Calculated properties

We ran r2SCAN+rVV10 on rock salt Al0.67Sc0.33N with Zn on 2.08% of the cation sites and Hf on 2.08% of the cation sites (stress-free, one quasi-random Al30Sc16HfZnN48 cell) and found that its effective coordination number around Hf is 5.9, its mean Hf bond length is 2.140 Å, its effective coordination number around N is 5.8 and its mean N bond length is 2.103 Å.